Compound; Space group; System; Functional; Remark; Energy of formation [eV]
trigonal WMoSe2Te2; P3m1; neutral Se vacancy (next to 3 W), pure-element reservoirs, 24-atom supercell; DFT (LDA); doubtful: it includes the strain energy of another functional's geometry; 3.7
defect chalcopyrite HgIn2Te4; I-4; neutral H interstitial, pure-element reservoirs, 35-atom supercell; DFT-PBEsol; -; 1.3
B3 AlAs; -; neutral Al vacancy, As-rich environment, 54 atoms per supercell; DFT-PBEsol; doubtful: it includes the strain energy of another functional's geometry; 3.2
WMoSi4; P4/mmm; neutral Si-on-Mo antisite, 24-atom cell, from the pure elements; DFT-PBEsol; -; 5.3